DFT results

HSE gives tetragonal PtTa4 (I4/m, no. 87) a DOS within ~0.4 eV of E_F of 0.575 states/eV per atom.
r2SCAN+D3(BJ) gives a neutral vacant Ti site in rhombohedral Al2BiTiO6 (R3, no. 146) (40-atom cell) a DOS within ~0.4 eV of E_F of 0.000 states/eV per atom, a net spin magnetization integrated over the cell of 0.000 Bohr magnetons and a largest single-site spin moment (m_max) of 0.000 Bohr magnetons.
r²SCAN gives a neutral Ag vacancy in Zr2AgIn (I4/mmm) (32-atom cell) a DOS within ~0.4 eV of E_F of 0.943 states/eV per atom.
HISS gives cubic PdPS (palladium phosphide sulfide) (P213, no. 198) a DOS within ~0.4 eV of E_F of 0.343 states/eV per atom.
DFT-LDA gives a neutral Pt-on-Al antisite (next to 6 Al and 8 Ni) in PtNi5Al6 (Pmmm) (24-atom cell) a DOS within ~0.4 eV of E_F of 0.475 states/eV per atom.
HSE predicts that Ge-site Ga in tetragonal PtIrBa2Ge (P4/nmm, no. 129) (25% Ga) has a DOS within ~0.4 eV of E_F of 0.296 states/eV per atom.
r²SCAN predicts that Co-site Si in B2 CoTi (1 in 16) has a DOS within ~0.4 eV of E_F of 0.677 states/eV per atom, a spin polarization near the Fermi level of 64.26 %, a net spin magnetization integrated over the cell of 15.07 Bohr magnetons and a largest single-site spin moment (m_max) of 1.473 Bohr magnetons.
r²SCAN predicts that tetragonal NiPd3 (I4/mmm, no. 139) has a DOS within ~0.4 eV of E_F of 1.176 states/eV per atom, a spin polarization near the Fermi level of -58.63 % and a largest single-site spin moment (m_max) of 1.092 Bohr magnetons.
HSE gives CrZrCN (R3m) (remark: not the ground state) a DOS within ~0.4 eV of E_F of 0.109 states/eV per atom, a spin polarization near the Fermi level of 42.70 % and a largest single-site spin moment (m_max) of 2.683 Bohr magnetons.
MS-PBEl gives UNi4Zn (F-43m) a DOS within ~0.4 eV of E_F of 1.409 states/eV per atom.
MS-B86bl gives Hf-site Ti in tetragonal HfSb2 (hafnium diantimonide) (P4/nmm, no. 129) (1 in 8) a DOS within ~0.4 eV of E_F of 0.361 states/eV per atom.
GGA-PBEsol predicts that Al-site Cr in 211 MAX phase vanadium aluminium carbide (12.5% Cr) has a DOS within ~0.4 eV of E_F of 0.589 states/eV per atom and a spin polarization near the Fermi level of 0.50 %.
GGA-PBEsol predicts that a neutral vacant Sr site in tetragonal LaSrSi4 (I-4m2, no. 119) (30-atom cell) has a DOS within ~0.4 eV of E_F of 0.328 states/eV per atom.
GGA-PBEsol predicts that tetragonal IrCrTiHf (I4/mmm, no. 139) has a DOS within ~0.4 eV of E_F of 0.817 states/eV per atom, a spin polarization near the Fermi level of -15.05 %, a G_H of 79.18 GPa, a VRH Young's modulus of 207.7 GPa, a largest single-site spin moment (m_max) of 0.604 Bohr magnetons and an energy of mixing ΔE_mix (reference states: Hf2CrIr and Ti2CrIr, both in space group P4/mmm) of 37.56 meV atom⁻¹.
GGA-PBEsol gives a neutral Ag-on-Zr antisite in cubic AgPdZrMg (F-43m, no. 216) (32-atom cell) a DOS within ~0.4 eV of E_F of 0.628 states/eV per atom.
r2SCAN+rVV10 predicts that Sc substituting for Ti in 1T-TiSe2 (P-3m1) (1 in 9) has a DOS within ~0.4 eV of E_F of 0.191 states/eV per atom.
HSE gives tetragonal CuAu2Ti (P4/mmm, no. 123) a DOS within ~0.4 eV of E_F of 0.372 states/eV per atom, a spin polarization near the Fermi level of 18.11 % and a largest single-site spin moment (m_max) of 0.820 Bohr magnetons.
HSE gives Au-site Ag (site 2 of 3) in tetragonal Al3ZnAu4Sr2 (P-4m2, no. 115) (25% Ag) a DOS within ~0.4 eV of E_F of 0.426 states/eV per atom.
r2SCAN+D3(BJ) predicts that tetragonal NbB (niobium monoboride) (I41/amd, no. 141) has a DOS within ~0.4 eV of E_F of 0.257 states/eV per atom.
r2SCAN+D3(BJ) predicts that Nb2PdS6 (C2/m) has a DOS within ~0.4 eV of E_F of 0.138 states/eV per atom, a G_H of 28.09 GPa, a VRH Young's modulus of 70.55 GPa and a VRH Poisson's ratio of 0.256.
HISS+SOC gives O substituting for N (site 1 of 3) in TaNb6C2N5 (P-6m2) (20% O) a DOS within ~0.4 eV of E_F of 0.192 states/eV per atom.
vdW-DF2 gives tetragonal CuAgYLa (P4mm, no. 99) a DOS within ~0.4 eV of E_F of 0.978 states/eV per atom.
GGA-PBEsol gives CsCl-type InRh a DOS within ~0.4 eV of E_F of 0.496 states/eV per atom, a C11 of 154.9 GPa, a C12 of 185.8 GPa and a C44 of 83.78 GPa.
HSE predicts that a neutral vacant Ti site (4-fold site) in orthorhombic Ti4N3 (Cmmm, no. 65) (28-atom cell) has a DOS within ~0.4 eV of E_F of 0.294 states/eV per atom.